First-principles data

crystal  symmetry  system  functional  remark  result
Y4Zn3In  R-3m  +2% biaxial strain in the (11-20) plane, other dimensions held  PBEsol  -  D(E) averaged from about 0.2 eV below to about 0.2 eV above E_F 0.929 states/eV per atom; strain energy 7.968 meV atom⁻¹; average in-plane normal stress (+ tensile, − compressive) 2.906 GPa
RuIrNi3Al5  P-1  P-1 order with 33% unlike pairs  PET-OMat-S (machine-learned potential)  -  ΔE relative to the Cm configuration 1.786 meV atom⁻¹
CoZn₆Pd  P4/mmm  at 5 GPa  PBEsol  -  theoretical E_gap 0.00 eV
CrHfCN  R3m  -  PET-OMat-S (machine-learned potential)  not the ground state  cell volume per atom 10.6 Å3/atom